{"formula": "Sr2ThO4", "sg": "No. 55", "case": "compare: mixture", "xc": "PBEsol against the same mixture", "energy above the competing phase assemblage at the GGA-PBEsol level [meV atom⁻¹]": 31}
{"formula": "KNa2Sb", "sg": "No. 225", "case": "compare: mixture", "xc": "PBEsol against the same mixture", "energy above the competing phase assemblage at the GGA-PBEsol level [meV atom⁻¹]": -6}
{"formula": "LaIrSi3", "sg": "I4mm", "case": "compare: mixture", "xc": "PBEsol against the same mixture", "energy above the competing phase assemblage at the GGA-PBEsol level [meV atom⁻¹]": -90}
{"formula": "La2CBr2", "sg": "No. 164", "case": "compare: mixture", "xc": "PBEsol against the same mixture", "energy above the competing phase assemblage at the GGA-PBEsol level [meV atom⁻¹]": 180}